crystal	space group	system	functional	remark	result	lab value
trigonal Mo2TiSe6	P3m1, no. 156	biaxial ε∥ = -1%, (0001) plane	DFT (LDA)	-	cell volume per atom 19.5 A^3/atom	-
triclinic InPS2Se2	P1, no. 1	-	DFT (LDA)	-	cell volume per atom 24.4 A^3/atom	-
orthorhombic Al5Ru3	Amm2, no. 38	-	DFT-PBEsol	-	compression modulus 165 GPa	-
trigonal HgCd3S3Te	P3m1, no. 156	-	DFT-PBEsol	-	cell volume per atom 27.0 A^3/atom	-
rhombohedral ScAs3S6	R3m, no. 160	lattice parameters set to ScAs3Se6 values	HSE06+D3(BJ)	-	minimum optical phonon frequency ω_min at the Γ point (imaginary modes negative) -128.1 cm-1	-
monoclinic AsSeBr	P2_1/m, no. 11	lattice parameters set to AsSeCl values	HSE06+D3(BJ)	without LO-TO splitting	ω_max(Γ) 282 cm-1	-
CdTi2Mo	P4/mmm	-	vdW-DF3-opt2	-	cell volume per atom 17.0 A^3/atom	-
monoclinic GaSeBr	P2_1/m, no. 11	-	rVV10	without LO-TO splitting	ω_max(Γ) 304 cm-1	-
trigonal PbCdSSe	P3m1, no. 156	-	DFT-r2SCAN	-	conduction-band effective mass 0.78 m_e	-
monoclinic Ag3ScAs2O8	C2/m, no. 12	+2% axial strain in the [010] direction	B3PW91	-	calculated band gap 2.92 eV	-
Sr2Au	Pnnm	-1.2% biaxial strain in the (010) plane	DFT-r2SCAN	-	average DOS within approximately ±0.2 eV of the Fermi level 0.586 states/eV per atom; strain energy Es 1.010 meV/atom; mean in-plane stress σ∥ (positive = tensile) -0.379 GPa	-
tetragonal Al4GaN2P3	I-4m2, no. 119	(001)-plane biaxial strain: -3.6%, cell clamped out of plane	DFT-r2SCAN	-	calculated band gap 0.00 eV	-
zinc-blende BeS	F-43m, no. 216	(110)-plane biaxial strain: +1.5%, cell clamped out of plane	DFT-HSE06	-	calculated band gap 4.13 eV	unstrained BeS (F-43m): band gap 5.5 eV
LaCdAsO	P4/nmm	-	SevenNet-0 (machine-learned potential)	without LO-TO splitting	ω_max(Γ) 422 cm-1	-
cubic Zn2YCa	Fm-3m, no. 225	-	r²SCAN+SOC	-	cell volume per atom 23.1 A^3/atom	-
trigonal Cd2CaAs2	P-3m1, no. 164	-	DFT-PBEsol	-	calculated minimum direct energy gap 0.273 eV	-
monoclinic NbLaS4	C2/c, no. 15	-	DFT-PBEsol	-	Debye characteristic temperature from elastic data 293.9 K	-
rhombohedral Zn4BeS4Te	R3m, no. 160	-	HISS	-	calculated minimum direct energy gap 1.593 eV	-
chalcopyrite SnZnP2	I-42d, no. 122	-	DFT-r2SCAN	-	cell volume per atom 22.6 A^3/atom	-
B1 ZnSe	-	biaxial ε∥ = +1%, (001) plane	PET-OMat-S (machine-learned potential)	-	minimum optical phonon frequency ω_min at the Γ point (imaginary modes negative) -72.63 cm-1	-
trigonal AlYN2	P3m1, no. 156	-	rSCAN	-	conduction-band effective mass 0.27 m_e	-
monoclinic HgAg2GeS2Se2	C2, no. 5	-	DFT-HSE06	-	calculated band gap 0.96 eV	-
tetragonal RuRbKS2Cl4	I-4m2, no. 119	-	DFT-HSE06	-	calculated minimum direct energy gap 1.401 eV	-
trigonal V2TaSiC4	P3m1, no. 156	biaxial ε∥ = -1%, (10-10) plane	DFT-PBEsol	-	cell volume per atom 11.5 A^3/atom	-